According to HSE06, the Al–Ga complex (Al_Ti–Ga_Ti) in rutile (TiO₂) (charge -1, spin 1/2, about C1 symmetry, nucleus: Ti with 6 O at 1.82 to 2.19 Å, 2.19 Å from the atom with the most spin) (remark: this charge is never the stable one) has an isotropic HFCC of titanium-47 of 2.43 MHz, a ⁴⁷Ti anisotropic hyperfine coupling b (A∥ = a + 2b) of -0.14 MHz, a ⁴⁷Ti quadrupolar coupling constant of -15.9 MHz, an EFG asymmetry parameter η of 0.48, a net spin within the atom's Voronoi cell of -0.017 electrons and a local s-channel spin population (PAW-sphere projection) of -0.001 electrons. According to HSE06, Ti on the Hf site (Ti_Hf) in ferroelectric orthorhombic HfO₂ (charge +2, spin 1, about C1 symmetry, nucleus: Ti with 7 O at 1.91 to 2.25 Å, part of the defect, 2.25 Å from the atom with the most spin) (remark: transition-metal guests' couplings missed their lab check; a lower, rearranged state exists; much of the isotropic part may be the PAW potential's error; the electron may be partly the host's own; the orbital term is left out, and may be large) has an isotropic HFCC of titanium-47 of 3.37 MHz. At the DD-PBE0 on HSE06 geometries level, Co on Ti's site in tetragonal SrTiO3 (I4/mcm) (charge -1, spin 2, about C1 symmetry, nucleus: Ti with 6 O at 1.87 to 2.04 Å, 3.88 Å from the atom with the most spin) (remark: hardly checked against measurements for such a metal; the ground state is unsure; some of the distortion may be the host's own) shows an isotropic HFCC of titanium-47 of -1.67 MHz and a ⁴⁷Ti anisotropic hyperfine coupling b (A∥ = a + 2b) of -0.30 MHz. According to r2SCAN on HSE06 geometries, the Ti–Zn complex (Ti_In–Zn_In) in bixbyite In₂O₃ (charge +1, spin 1/2, on the In site with 6 O at a mean 2.19 Å and the In site with 6 O at a mean 2.19 Å, about C1 symmetry, nucleus: Ti with 6 O at 1.88 to 2.16 Å, part of the defect, 5.7 Å from the atom with the most spin) (remark: transition-metal guests' couplings missed their lab check; a lower, rearranged state exists; in a test radical the isotropic part was over 25% off the all-electron value) has an isotropic HFCC of titanium-47 of 0.12 MHz and a ⁴⁷Ti anisotropic hyperfine coupling b (A∥ = a + 2b) of -0.02 MHz.